Q: What does r2SCAN give for zinc-blende GaSb in F-43m?
A: The mean atomic volume is 28.8 Å3/atom.